Computed values

Task: estimate the DFT (r2SCAN) result for Sc2GaCu3O6 (space group C2/m).
Answer: mean distance from Sc to its 6 nearest neighbours 2.121 Å and mean distance from Ga to its 6 nearest neighbours 2.006 Å